DFT results

Q: What does PET-MAD-S 1.6 (machine-learned potential) give for Zr6AgIn (Pm-3)?
A: The G_H is 40.76 GPa, the E_VRH is 107.2 GPa, the C11 is 168.2 GPa, the C12 is 60.52 GPa, the C44 is 33.78 GPa and the isotropic Poisson ratio (VRH) is 0.315.

Task: estimate the PET-OMAD-S (machine-learned potential) result for SrPbHf2O6 (Imm2).
Answer: G_H 77.49 GPa, E_VRH 200.4 GPa, isotropic Poisson ratio (VRH) 0.293, aggregate compressional wave velocity V_P 5.376 km s⁻¹, isotropic aggregate V_S 2.909 km s⁻¹ and elastic Debye temperature θ_D 405.3 K